Simulation summary

Calculations on Cd2SeTe (space group P3m1) with PBEsol yield a V/N of 31.1 Å3/atom.
Calculations on tetragonal Cr2Ru3Ga (space group P4/mmm) with PBEsol yield a V/N of 12.9 Å3/atom.
With HISS, we obtain for trigonal Li14Mn2O9 (space group P-3) (ε_biax = +1% in the (0001) plane) a V/N of 9.4 Å3/atom.
Calculations on MnFe3Co2Pd4 (space group Pmm2) with PBEsol (remark: doubtful) yield a V/N of 12.6 Å3/atom.